Computed values

crystal & symmetry & theory & formation energy [eV/atom] \\
\hline
SrCaHf$_2$O$_6$ & Amm2, No. 38 & GGA-PBEsol & -3.39 \\
CrV3O6 & R3 & BLYP & -2.39 \\